Crystal	Case	Theory	Remark	Reaction energy (each species adsorbed separately) [eV]
dissociation of adsorbed SiH3CH3 into adsorbed SiH2CH3 and H on the Br-covered, Si-terminated TaSi2(10-12) surface (7.9 Br nm⁻²)	simulation cell of 1.53 nm² in the surface plane	optB88-vdW//rev-vdW-DF2	not checked against measurements; the surface itself rearranges; an adsorbed state may be short-lived; the layer rearranges into a higher form than its reference, and a lower one may exist; the layer has a lower arrangement that the search missed; may include a further rebuilding of the surface	0.36